HSE12 gives the (110) surface of Y3Au2Zn3 [Cmcm] (8.1 Å film) a density of electronic states g(E) within roughly 0.2 eV on either side of the Fermi level of 0.535 states/eV per atom.
HSE06 predicts that the (100) surface plane of NbIr8 [I4/mmm, No. 139] (8.2 Å thin film) has a density of electronic states g(E) within roughly 0.2 eV on either side of the Fermi level of 0.780 states/eV per atom.
PBEsol predicts that the (11-20) surface plane of V2NAs [P63/mmc, No. 194] (4.6 Å thin film) has a density of electronic states g(E) within roughly 0.2 eV on either side of the Fermi level of 0.830 states/eV per atom.
r2SCAN+SOC gives the (001) surface plane of TiV5W6 [Immm, No. 71] (19.5 Å thin film) a density of electronic states g(E) within roughly 0.2 eV on either side of the Fermi level of 0.972 states/eV per atom.
vdW-DF2 gives the (010) surface plane of CaNiAl [Pbcm, No. 57] (7.5 Å thin film) a density of electronic states g(E) within roughly 0.2 eV on either side of the Fermi level of 0.433 states/eV per atom.
vdW-DF-cx gives the (101) surface plane of CuGa2Te4 [I-42m, No. 121] (10.3 Å thin film) a density of electronic states g(E) within roughly 0.2 eV on either side of the Fermi level of 0.662 states/eV per atom.
r2SCAN+D3(BJ) gives the (001) surface plane of UWC2 [Pnma, No. 62] (5.5 Å thin film) a density of electronic states g(E) within roughly 0.2 eV on either side of the Fermi level of 0.953 states/eV per atom.
PBEsol+SOC gives the (10-10) surface plane of PdNi3 [R-3m, No. 166] (3.7 Å thin film) a density of electronic states g(E) within roughly 0.2 eV on either side of the Fermi level of 1.931 states/eV per atom, a maximum site-projected spin moment of 0.841 μ_B and a maximum absolute local orbital moment of 0.097 μ_B.
LDA predicts that the (110) surface plane of Pd4AuSn [C2/m, No. 12] (14.2 Å thin film) has a density of electronic states g(E) within roughly 0.2 eV on either side of the Fermi level of 0.465 states/eV per atom.
vdW-DF-cx predicts that an atomically thin sheet of HfTiV2Se8 [C2/m, No. 12] (layer count 2) has a density of electronic states g(E) within roughly 0.2 eV on either side of the Fermi level of 0.483 states/eV per atom, a spin polarization near E_F of 78.09 % and a maximum site-projected spin moment of 1.283 μ_B.
PBEsol predicts that IrGe [Pnma] has a density of electronic states g(E) within roughly 0.2 eV on either side of the Fermi level of 0.580 states/eV per atom.
r2SCAN+rVV10 gives the (101) surface plane of IrPtSn4 [P4/mmm, No. 123] (3.7 Å thin film) (remark: doubtful) a density of electronic states g(E) within roughly 0.2 eV on either side of the Fermi level of 0.619 states/eV per atom.
HSE06 predicts that a thin film exposing the (110) face of TaNi2Al (approx. thickness 13 Å, Pt instead of the outermost Ni) has a density of electronic states g(E) within roughly 0.2 eV on either side of the Fermi level of 0.321 states/eV per atom.
PBEsol gives the (110) surface plane of ScHfIrCu [F-43m, No. 216] (4.5 Å thin film) a density of electronic states g(E) within roughly 0.2 eV on either side of the Fermi level of 0.937 states/eV per atom.
HSE06 gives MgAgCu2 [I4/mmm, No. 139] a density of electronic states g(E) within roughly 0.2 eV on either side of the Fermi level of 0.240 states/eV per atom and a mean magnitude of the group velocity on the Fermi surface of 14.38 10⁵ m/s.
PBEsol gives the (010) surface plane of Ca2PtAu [P21/m, No. 11] (8.8 Å thin film) (remark: doubtful) a density of electronic states g(E) within roughly 0.2 eV on either side of the Fermi level of 0.428 states/eV per atom.
LDA predicts that a (010) film of Y2IrGe (about 8 Å thick (on the ordered crystal's own axes), with Ni for the outermost Ir) has a density of electronic states g(E) within roughly 0.2 eV on either side of the Fermi level of 0.664 states/eV per atom.
LDA predicts that the (10-10) surface plane of MAX-phase Ti2GaC (13.2 Å thin film) has a density of electronic states g(E) within roughly 0.2 eV on either side of the Fermi level of 0.560 states/eV per atom.
MGGAC predicts that the (11-20) surface of PtAgBi6 [R-3] (7.0 Å film) has a density of electronic states g(E) within roughly 0.2 eV on either side of the Fermi level of 0.357 states/eV per atom.
WC predicts that Mg2CuAl [P4mm, No. 99] has a density of electronic states g(E) within roughly 0.2 eV on either side of the Fermi level of 0.350 states/eV per atom and a mean magnitude of the group velocity on the Fermi surface of 9.874 10⁵ m/s.
HSE12 predicts that MgTiZn2 [Fm-3m, No. 225] has a density of electronic states g(E) within roughly 0.2 eV on either side of the Fermi level of 0.356 states/eV per atom and a mean magnitude of the group velocity on the Fermi surface of 5.393 10⁵ m/s.
r²SCAN gives the (11-20) surface plane of Nb4AlC2As [P-6m2, No. 187] (4.8 Å thin film) a density of electronic states g(E) within roughly 0.2 eV on either side of the Fermi level of 0.584 states/eV per atom.
HSE06 predicts that a thin film exposing the (110) face of Cs2TcBr6 (with a thickness of about 11 Å, orientation given in the ordered crystal's own axes) (remark: doubtful: the run may have ended in a false, metastable or unconverged electronic or spin state) has a density of electronic states g(E) within roughly 0.2 eV on either side of the Fermi level of 0.568 states/eV per atom.
SCAN+rVV10 predicts that the (010) surface plane of TaIr2 [Cmmm, No. 65] (12.0 Å thin film) has a density of electronic states g(E) within roughly 0.2 eV on either side of the Fermi level of 0.597 states/eV per atom.